Formula & Space group & Method & Remark & E$_f$ [eV per atom] & measured \\
\hline
LaLu$_2$F$_3$At$_6$ & Cm & HSE06+D3(BJ) & - & -2.50 & - \\
Ag$_2$NiO$_2$ & R-3m & DFT (PBEsol) & - & -0.45 & - \\
Y2AuAg3 & P4mm & AM05 & doubtful: it includes the strain energy of another functional's geometry & -0.46 & - \\
BaZnSn & P6$_3$/mmc & optB88-vdW & - & -0.61 & - \\
RuCuGa$_2$ & P4/mmm & HSE06 hybrid DFT & doubtful: it includes the strain energy of another functional's geometry & -0.30 & - \\
Ti$_2$WRh$_3$ & P4/mmm & HSE06 hybrid DFT & - & -0.63 & - \\
tetragonal BaPbO3 & I4/mcm & MACE-MPA-0 (machine-learned potential) & - & -1.85 & - \\
Ag$_2$Pb$_2$Se$_3$ & C2/m & TM & doubtful: it relaxed to a cell whose proportions differ from the given one's by over 8% & -0.28 & - \\
SrZnSi & P63/mmc & SCAN & - & -0.49 & - \\
scandium monogermanide & Pnma & WC & doubtful: it includes the strain energy of another functional's geometry & -0.91 & - \\
hafnia & Pmn2$_1$ & RPA@r2SCAN & - & -3.74 & HfO2 (phase not stated): formation enthalpy -1113 kJ/mol (298 K) \\
lead(IV) oxide & Pnnm & DFT-LDA & - & -1.16 & PbO2 (tetragonal, P42/mnm): formation enthalpy -0.9584 eV/atom (298 K) \\
Si$_4$Ge$_2$SnC & Cm & DFT (PBEsol) & - & 0.38 & - \\
HfCu4ZnAl2 & P4/mmm & MACE-MPA-0 (machine-learned potential) & - & -0.22 & - \\
TeAsBr & P3m1 & DFT-LDA & - & -0.40 & - \\
HfTi$_4$NbN$_6$ & P4/mmm & PET-OMAD-S (machine-learned potential) & - & -1.81 & - \\